Simulation summary

[HSE06] MgInF5 [Immm]: length of lattice vector a = 3.677 angstrom, unit cell dimension b = 6.586 angstrom, cell length c = 7.992 angstrom, density = 4.018 g/cc, average nearest-neighbor distance ⟨d_NN⟩ = 1.959 angstrom